EuZnAlO₄ (space group R3m, no. 160) | GGA-PBEsol | energy to lift an f electron into the empty bands, in the Hubbard-I limit 7.8 eV
SmPtSb (space group P63mc) | GGA-PBEsol | energy to lift an f electron into the empty bands, in the Hubbard-I limit 5.9 eV
AgErS₂ (space group I4₁md, no. 109) | GGA-PBEsol | energy to lift an f electron into the empty bands, in the Hubbard-I limit 6.3 eV
Sm₃Hg₅ (space group Cmcm, no. 63) | GGA-PBEsol | energy to lift an f electron into the empty bands, in the Hubbard-I limit 5.6 eV
SmBiPo (space group Pnma, no. 62) | GGA-PBEsol | energy to lift an f electron into the empty bands, in the Hubbard-I limit 6.4 eV
NaEuO₂ (space group R3̄m, no. 166) | GGA-PBEsol | energy to lift an f electron into the empty bands, in the Hubbard-I limit 7.5 eV
CeNiAs (space group P-6m2) | GGA-PBEsol | energy to lift an f electron into the empty bands, in the Hubbard-I limit 1.4 eV
UAsS (space group P4/nmm, no. 129) | GGA-PBEsol | energy to lift an f electron into the empty bands, in the Hubbard-I limit 0.5 eV
EuTaO₄ (space group I4₁/a, no. 88) | GGA-PBEsol | energy to lift an f electron into the empty bands, in the Hubbard-I limit 8.5 eV
Rb₂NaGdCl₆ (space group P2₁/c, no. 14) | GGA-PBEsol | energy to lift an f electron into the empty bands, in the Hubbard-I limit 9.9 eV
EuSO₄ (space group I4₁/a, no. 88) | GGA-PBEsol | energy to lift an f electron into the empty bands, in the Hubbard-I limit 3.5 eV
UB₄ (space group P4/mbm, no. 127) | GGA-PBEsol | energy to lift an f electron into the empty bands, in the Hubbard-I limit 0.1 eV
YbY₂O₄Cl (space group P4/mmm, no. 123) | GGA-PBEsol | energy to lift an f electron into the empty bands, in the Hubbard-I limit 7.5 eV
SmPd₂P₂ (space group I4/mmm, no. 139) | GGA-PBEsol | energy to lift an f electron into the empty bands, in the Hubbard-I limit 6.0 eV
CaSm₃C (space group Pm3̄m, no. 221) | GGA-PBEsol | energy to lift an f electron into the empty bands, in the Hubbard-I limit 5.1 eV
Eu2BiO4Cl (space group P4mm) | GGA-PBEsol | energy to lift an f electron into the empty bands, in the Hubbard-I limit 7.9 eV
YbOCl (space group R-3m) | GGA-PBEsol | energy to lift an f electron into the empty bands, in the Hubbard-I limit 7.6 eV
Sm₂MgCu₂ (space group P4/mbm, no. 127) | GGA-PBEsol | energy to lift an f electron into the empty bands, in the Hubbard-I limit 5.2 eV
YbP2O4Cl (space group Pmmm) | GGA-PBEsol | energy to lift an f electron into the empty bands, in the Hubbard-I limit 8.3 eV
LaEuO2I2 (space group Pmma) | GGA-PBEsol | energy to lift an f electron into the empty bands, in the Hubbard-I limit 8.4 eV
SmAgAs₂ (space group Pnma, no. 62) | GGA-PBEsol | energy to lift an f electron into the empty bands, in the Hubbard-I limit 6.0 eV
PrSeS (space group P21/c) | GGA-PBEsol | energy to lift an f electron into the empty bands, in the Hubbard-I limit 5.0 eV
YbCoC₂ (space group Amm2, no. 38) | GGA-PBEsol | energy to lift an f electron into the empty bands, in the Hubbard-I limit 5.8 eV
Sm4Bi3 (space group I-43d) | GGA-PBEsol | energy to lift an f electron into the empty bands, in the Hubbard-I limit 5.7 eV
Sm₇Hg₆Si₂ (space group I4/mmm, no. 139) | GGA-PBEsol | energy to lift an f electron into the empty bands, in the Hubbard-I limit 5.4 eV
Yb2Ni7 (space group R-3m) | GGA-PBEsol | energy to lift an f electron into the empty bands, in the Hubbard-I limit 5.3 eV
SmCd₂Ga₂ (space group I4/mmm, no. 139) | GGA-PBEsol | energy to lift an f electron into the empty bands, in the Hubbard-I limit 6.0 eV
LiEuZn3O5 (space group R3m) | GGA-PBEsol | energy to lift an f electron into the empty bands, in the Hubbard-I limit 7.2 eV
CeNiGe (space group P6₃/mmc, no. 194) | GGA-PBEsol | energy to lift an f electron into the empty bands, in the Hubbard-I limit 1.1 eV
EuNiIr (space group Imma, no. 74) | GGA-PBEsol | energy to lift an f electron into the empty bands, in the Hubbard-I limit 6.0 eV
NaEuTi2O6 (space group Cm) | GGA-PBEsol | energy to lift an f electron into the empty bands, in the Hubbard-I limit 8.0 eV
Eu₂CoRhN₂ (space group Pmmm, no. 47) | GGA-PBEsol | energy to lift an f electron into the empty bands, in the Hubbard-I limit 6.8 eV